Simulation summary

According to rev-vdW-DF2, SiBiTe3 (P2_1/m, monoclinic) has a formation energy of -0.03 eV atom⁻¹.

According to rigid-ion Morse (force field), Ba3Sr5Ti8O24 (P4/mmm, tetragonal) (+3% biaxial strain in the (110) plane) has a strain energy of 22.67 meV atom⁻¹ and an average in-plane stress (tensile positive) of 9.332 GPa.